DFT results

1. Y2Ti3B2 in P21/c: DFT (r2SCAN) maximum magnetic moment on an individual atom 1.25 μB, magnetization 0.10 T, magnitude of the spin polarisation of the Fermi-level density of states 2 %, magnetic energy difference ΔE = E_other − EFM (lowest-energy other order) -63 meV per magnetic atom
2. Fe₆Si₂B in #189: r2SCAN+DMFT at 600 K with a fixed double counting relative DMFT spectral weight of the magnetic ions at the poorer gap edge (taken as 0 for no gap or a gap set by a wide band) 0.00 %